First-principles data

Compound & Space group & System & Method & Remark & Result & experiment \\
\hline
chalcopyrite zinc tin diarsenide & - & - & PBEsol+D3(BJ) & - & E$_{form}$ -0.1 eV atom⁻¹ & formation enthalpy = -58.6 kJ/mol \\
monoclinic ScInO$_3$ & Cm, monoclinic & - & r2SCAN+D3(BJ) & doubtful & hole effective mass m$_h$* harmonically averaged over directions 2.414 m_0 & - \\
LuLaTe$_6$ & - & nanosheet, biaxial strain ε$_∥$ = +1.2% & PBE & - & electron work function 5.3 eV & - \\
Ge5Si3 & P3m1 & - & PBEsol & - & softest optical mode frequency at q = 0 (negative if unstable) 50.08 cm-1 & - \\
GaAl2As3 & P3m1 & - & PBEsol & doubtful & mean electronic dielectric constant ε$_∞$ 10.82; orientationally averaged refractive index in the long-wavelength limit 3.289 & - \\
PbGe2Te2Se & P1 & - & r2SCAN+rVV10 & - & calculated E$_g$^dir 0.777 eV & - \\
rhombohedral Al$_2$Ga$_2$NP$_3$ & R3m, rhombohedral & P = 1.5 GPa & PBEsol & - & V/N 18 Å3/atom & - \\
orthorhombic ScPb$_2$NbO$_6$ & Amm2, orthorhombic & - & LAK & - & electron band mass 0.94 m_0 & - \\
trigonal TaSi$_3$C$_2$Ge$_2$ & P3m1, trigonal & - & PBE & - & DOS within ~0.2 eV of E$_F$ 0.216 states/eV per atom & - \\
WMoO6 & Pc & +2.4% shear strain between [001] and [010] & SevenNet-0 (machine-learned potential) & - & energy relative to the unstrained structure 0.923 meV atom⁻¹; shear stress τ 0.864 GPa & - \\
Ca3NSb & Pm-3m & - & LDA & without LO-TO splitting & highest-frequency Γ mode without LO–TO splitting 342 cm-1 & - \\
hexagonal HgGeN$_2$ & P-6m2, hexagonal & - & vdW-DF & - & E$_{form}$ 1.0 eV atom⁻¹ & - \\